MnNiS4 (Imma) was studied in BEEF-vdW (remark: not the ground state), where its density of electronic states g(E) within roughly 0.4 eV on either side of the Fermi level equals 0.374 states/eV per atom, its spin polarization near the Fermi level equals -17.31 % and its maximum site-projected spin moment equals 2.832 μB.